Calculated properties

ZnS0.125Te0.875–GaSb heterointerface, strained to GaSb (110)
functional: HSE06+SOC
valence band lineup (ZnS0.125Te0.875 measured from GaSb): -0.799 eV
calculated Eg(ZnS0.125Te0.875): 1.704 eV
calculated Eg(GaSb): 0.593 eV

β-AlIn0.5Ga0.5O3/β-Al0.5In0.25Ga1.25O3 on β-In0.25Ga1.75O3(010)
functional: a dielectric-dependent hybrid+SOC
remark: this method failed a lab check: barrier for holes
valence band lineup (β-AlIn0.5Ga0.5O3 measured from β-Al0.5In0.25Ga1.25O3): -0.133 eV

β-Al0.75Ga1.25O3–β-Ga2O3 heterointerface, strained to β-Al0.25Ga1.75O3 (010)
functional: a dielectric-dependent hybrid+SOC
remark: this method failed a lab check: barrier for holes
valence band lineup (β-Al0.75Ga1.25O3 measured from β-Ga2O3): 0.024 eV

β-Al0.25In0.25Ga1.5O3–β-Al1.25Ga0.75O3 heterointerface, strained to β-Ga2O3 (010)
functional: a dielectric-dependent hybrid+SOC
remark: this method failed a lab check: barrier for holes
valence band lineup (β-Al0.25In0.25Ga1.5O3 measured from β-Al1.25Ga0.75O3): 0.054 eV